transition-state theory on rev-vdW-DF2//r²SCAN+rVV10 predicts that the reaction O-H* + Ru(cymene)(chd) → O-Ru(cymene)(chd·H)* (Ru(cymene)(chd) = (1,3-cyclohexadiene)(p-cymene)ruthenium) at a full inhibitor layer of acetic acid (bound by AcOH + OH* → C2H3O2* + H2O; 0.7 per nm²) on methylated amorphous SiO2 (a model of SiOCH), with 2.8 Si-CH3 and 1.4 OH per nm² (1.45 nm² cell, gas at 10 Pa) (remark: not checked against measurements; from a constrained structure, not a true saddle; one patch of a glass that a learned potential made; the product can fall back, so it assumes a further step that takes 1 s; the slab may have a lower form; with estimated vibrations) has a log10 of the net rate per site in s⁻¹, ignoring competing reactions (150 °C) of -19.3, a log10 of the net rate per site in s⁻¹, ignoring competing reactions (250 °C) of -17.1 and a log10 of the net rate per site in s⁻¹, ignoring competing reactions (350 °C) of -16.9.
transition-state theory on r²SCAN+rVV10 predicts that the reaction Ru(EtCp)* + H2 → RuH* + EtCpH on amorphous Si3N4 with 4.3 NH2 and 4.3 NH per nm², carrying the product of N-H* + Ru(EtCp)2 → N-Ru(EtCp)* + EtCpH (1.16 nm² cell, gas at 10 Pa) (remark: not checked against measurements; a structure isn't fully relaxed; its edge-sharing tetrahedra may be unusually reactive; one patch of a glass that a learned potential made; the precursor's own reaction is doubtful; the product can fall back, so it assumes a further step that takes 1 s; the slab has a lower form; with estimated vibrations) has a log10 of the net rate per site in s⁻¹, ignoring competing reactions (150 °C) of -19.2, a log10 of the net rate per site in s⁻¹, ignoring competing reactions (250 °C) of -17.7, a log10 of the net rate per site in s⁻¹, ignoring competing reactions (350 °C) of -16.7 and a log10 of the net rate per site in s⁻¹, ignoring competing reactions (450 °C) of -14.6.